{"compound": "AlN", "system": "sheet", "method": "DFT-LDA", "remark": "without LO-TO splitting", "highest Γ-point phonon frequency [cm^-1]": 891}
{"compound": "InGa2AlP4", "space_group": "Cm", "method": "r2SCAN meta-GGA", "length of lattice vector a [angstrom]": 14.62, "length of lattice vector b [angstrom]": 3.925, "cell length c [angstrom]": 6.797, "crystal density [g cm⁻³]": 3.892, "mean NN distance [angstrom]": 2.383, "β (conventional cell) [°]": 117.6}
{"compound": "PdCo2Ni", "space_group": "P21/m", "system": "+1% biaxial strain in the (100) plane", "method": "EAM (force field)", "average volume per atom [Å^3/atom]": 12}
{"compound": "Sc6C5N", "space_group": "C2/m", "method": "DFT-LDA", "average volume per atom [Å^3/atom]": 12}
{"compound": "NbPt2Ti3", "space_group": "Pmc21", "method": "DFT-LDA", "DOS within ~0.4 eV of EF [states/eV per atom]": 0.873}
{"compound": "Pt2Ni2SiGe3", "space_group": "Pm", "method": "RPBE", "DOS within ~0.2 eV of EF [states/eV per atom]": 0.360}
{"compound": "WReSe4", "space_group": "Cm", "system": "+0.8% biaxial strain in the (100) plane", "method": "PBE+D3(BJ)", "calculated electronic band gap [eV]": 0.0}
{"compound": "δ-MoN", "space_group": "P63mc", "method": "DFT-LDA", "DOS within ~0.4 eV of EF [states/eV per atom]": 0.407}
{"compound": "ZrSnO4", "space_group": "P-4m2", "method": "DFT (PBEsol)", "calculated electronic band gap [eV]": 1.7}
{"compound": "NbMnSi", "space_group": "P-62m", "method": "DFT (PBEsol)", "net magnetization [μB per atom]": 0.2}
{"compound": "In2GaP2As", "space_group": "Imm2", "method": "PBE0@PBE", "calculated electronic band gap [eV]": 1.9}
{"compound": "B2O3", "space_group": "R-3c", "system": "+2% biaxial strain in the (0001) plane", "method": "r2SCAN meta-GGA", "average electron effective mass [m_e]": 0.64}
{"compound": "TlSbTi2O6", "space_group": "Amm2", "method": "DFT (PBEsol)", "hole effective mass (harmonic mean over directions) [m_e]": 0.585}
{"compound": "NaLi2S3", "space_group": "Amm2", "method": "MACE-MPA-0 (machine-learned potential)", "E_form [eV atom⁻¹]": -0.9}
{"compound": "Pb2TiO4", "space_group": "I4/mmm", "method": "PET-OMat-S (machine-learned potential)", "average volume per atom [Å^3/atom]": 14}
{"compound": "Y4AgHg2Cd", "space_group": "R-3m", "system": "on the lattice of Y4AgHg2In", "method": "DFT (PBEsol)", "calculated electronic band gap [eV]": 0.0}